Computed values

BN (space group No. 156), biaxially strained by +1% in the (0001) plane
functional: rev-vdW-DF2
a-axis length: 2.536 Å
c: 6.479 Å

Ge2SiC3 (space group No. 8)
functional: DFT (PBE)
G_VRH: 135.4 GPa
E_Hill: 322.0 GPa
Poisson's ratio (Voigt–Reuss–Hill average): 0.189
Vickers hardness predicted by an empirical model: 20.45 GPa
aggregate compressional wave velocity V_P: 8.525 km/s
transverse elastic wave velocity in the polycrystal: 5.280 km/s

SnGe2N4 (space group No. 11)
functional: DFT (PBE)
remark: doubtful: it includes the strain energy of another functional's geometry
energy relative to the composition-weighted average of Sn3N4 and Ge3N4 in their P63/m forms: 35.02 meV per atom

Ga3In3S2Se4 (space group No. 8)
functional: rev-vdW-DF2
calculated VBM–CBM gap: 0.51 eV

HfTaSe4 (space group P2/m), sheet, 4 layers
functional: PBE+D3(BJ)
energy of cleavage: 0.56 J m⁻²

Ge, (0 0 1) slab, H-capped slab of thickness 7.2 Å
functional: PET-OMAD-S (machine-learned potential)
excess energy per unit surface area vs. the bulk and free H2 molecules: 0.540 J m⁻²

WAs2 (space group C2/m)
functional: MACE-MPA-0 (machine-learned potential)
ΔE_f: -0.08 eV per atom

Mg2GeSiO6 (space group No. 146), neutral vacancy on the O sublattice (V_O) (site 2 of 2), supercell of 40 atoms
functional: HSE06@PBE
calculated max. energy gap near E_F: 3.986 eV
calculated occupied-unoccupied gap: 3.986 eV

fluorite-type Al2Pt
functional: DFT (PBE)
a-axis length: 5.945 Å
ρ: 7.874 g/cm3
average nearest-neighbor distance: 2.574 Å
shortest interatomic distance: 2.574 Å
measured: a = 5.91 Å (fluorite, 298 K), density = 7.963 g/cm³ (X-ray)

calcium zinc copper oxide (Ca3ZnCu2O6) (space group No. 10), N-for-O substitution (N_O) (site 3 of 4), 16.7% N-doped
functional: rev-vdW-DF2
D(E) averaged from about 0.4 eV below to about 0.4 eV above E_F: 0.246 states/eV per atom

alpha-Ti, (0001) slab, 11.5 Å thin film
functional: EAM (force field)
surface energy γ: 1.28 J m⁻²
measured: Ti (P63/mmc): mean surface energy = 1.7 J/m²

In2ClBr (space group Amm2), sheet, 2 layers
functional: GLLB-SC
effective mass of electrons: 0.30 m0

SnHf2SiO8 (space group No. 2)
functional: SevenNet-l3i5 (machine-learned potential)
transverse elastic wave velocity in the polycrystal: 3.668 km/s
elastic-constant Debye temperature T_D: 541.1 K

ReMo3S5Te3 (space group No. 8), freestanding sheet, thickness of 2 layers
functional: rev-vdW-DF2
remark: doubtful
work function: 4.86 eV

ZrGeSi4N8 (space group No. 6)
functional: DFT-LDA
hole conductivity effective mass (directional harmonic mean): 1.163 m0

Mg2SeTe (space group P-6m2)
functional: DFT (PBE)
remark: doubtful
direction-averaged optical dielectric constant: 7.868
mean long-wavelength refractive index: 2.805